First-principles data

r2SCAN molecular dynamics gives the recoil ejection of N from the surface of initially bare cubic TaN(100), then modified (added O: 5.2 per nm²) (PKA: N with 3 N–Ta bonds to the surface, depth from topmost atom: 0.81 Å, E$_{PKA}$ = 10.39 eV, direction: outward normal, cell: 0.77 nm², temperature: 0 K, one trajectory) a highest force resisting the escape of N from the surface of 5.77 eV/Å, an upward displacement of the N atom at maximum force of 0.98 Å, an outgoing angle θ$_{out}$ measured from the normal as the N gets clear of the surface of 46 deg, an in-plane kinetic energy of N on leaving the surface of 0.79 eV, a total kinetic energy of the slab atoms at the moment the N comes clear of 0.36 eV and a max. displacement in the slab as the N gets clear of 0.28 Å.
r2SCAN molecular dynamics gives the recoil ejection of N from the surface of clean Cu(111) + 18.2 N/nm² (6.513 eV N recoil perpendicular to and away from the surface, outermost site, 4 N–Cu surface bonds, cell area 0.66 nm², 0 K, one run) a highest force resisting the escape of N from the surface of 4.47 eV/Å, an upward displacement of the N atom at maximum force of 0.98 Å, an outgoing angle θ$_{out}$ measured from the normal as the N gets clear of the surface of 24 deg, an in-plane kinetic energy of N on leaving the surface of 0.13 eV, a total kinetic energy of the slab atoms at the moment the N comes clear of 0.35 eV and a max. displacement in the slab as the N gets clear of 0.38 Å.
r2SCAN molecular dynamics predicts that the recoil ejection of N from the surface of β-Si3N4(10-10) with 4.5 NH2 and 4.5 NH per nm² (kick along the outward normal to the N atom, which has 3 N-Si bonds to the surface and lies 2.70 Å below the highest atom, 1.32 nm² cell at 0 K, one trajectory after a recoil of 17.59 eV) has a highest force resisting the escape of N from the surface of 10.86 eV/Å, an upward displacement of the N atom at maximum force of 1.42 Å, an outgoing angle θ$_{out}$ measured from the normal as the N gets clear of the surface of 35 deg, an in-plane kinetic energy of N on leaving the surface of 0.67 eV, a total kinetic energy of the slab atoms at the moment the N comes clear of 1.49 eV and a max. displacement in the slab as the N gets clear of 2.15 Å.